DFT results

* amorphous InGaZnO4, In atom (with a share of the trapped electrons; neighbours O at 2.17, 2.28 and 2.34 Å; nearest metal In at 2.97 Å; 3.02 Å from the defect) at interstitial H (charge -1; as a hydroxyl; nearest metals Ga at 2.5 Å, Ga at 2.5 Å, Ga at 2.8 Å, Ga at 2.9 Å and In at 3.0 Å): HSE06 on r2SCAN geometries (remark: such values missed their lab check, which had only other elements; a learned potential made the glass; metals trap two of the electrons, and in HSE06 such forms are almost never as stable as charge +1; includes a lasting rearrangement of the glass) C_Q(¹¹⁵In) -357 MHz, asymmetry parameter of the nuclear quadrupole interaction 0.61